Computed values

rhombohedral Sn2SeBr2 (R-3m) / HSE06 with spin-orbit coupling / HSE06 direct–fundamental gap difference including SOC: 0.00 eV / decrease in the HSE06 bandgap on including SOC: 0.07 eV
monoclinic Y2GeO5 (C2/c) / r2SCAN meta-GGA / formation energy from the elements: -3.18 eV atom⁻¹
tetragonal In4Sb3Se (211) (I-42m) / r²SCAN+rVV10 / specific surface energy: 0.41 J m⁻²
tetragonal Al2BiAs (I-42d) / HSE06+D3 / net magnetization: 0.00 μB/atom
scheelite-type HfGeO4 / Boltzmann equation in the hybrid HSE06 / proportion of lattice thermal conductivity due to interband phonon tunnelling at 300 K (Boltzmann transport, HSE06): 3.01 % / max/min LTC anisotropy at 300 K (DFT-HSE06 + BTE): 1.43 / phonon thermal conductivity κph in the direction where it is lowest, from the Boltzmann equation with HSE06 at 300 K: 9.59 W/m-K / mean frequency-normalised phonon linewidth at 300 K from HSE06 Boltzmann transport: 1.09 % / κl,avg (HSE06, T = 300 K): 12.36 W/m-K
monoclinic Cd2Sn2As3P (310) (C2) / r2SCAN meta-GGA / specific surface energy: 0.64 J m⁻²
rhombohedral LuBiO3 (R3c) / r2SCAN meta-GGA / net magnetization: 0.00 μB/atom
tetragonal TaMoN (P4/nmm) / r²SCAN, quasi-harmonic to first order / direction-averaged linear expansion coefficient αL(300 K) computed with the r2SCAN functional: 5.2 10⁻⁶/K / average linear thermal expansion coefficient from 300 to 1000 K calculated with r2SCAN: 6.05 10⁻⁶/K / mode-averaged Grüneisen parameter at 300 K calculated with the r²SCAN functional: 1.80 / isochoric temperature derivative of pressure at 300 K from r2SCAN: 4.95 MPa/K